[vdW-DF-cx] Zn4SSe2Te in Pmm2: volume per atom = 23.1 Å³ per atom
[PBEsol] SnZr2CGe2 in No. 119, -1.5% biaxial strain in the (001) plane: volume per atom = 23.1 Å³ per atom
[PET-OMat-S (machine-learned potential)] AlBNP in P3m1, -2% biaxial strain in the (0001) plane: volume per atom = 11.2 Å³ per atom
[PW91+SOC] CuSiSb2 in P4/mmm, at 4 GPa: volume per atom = 19.6 Å³ per atom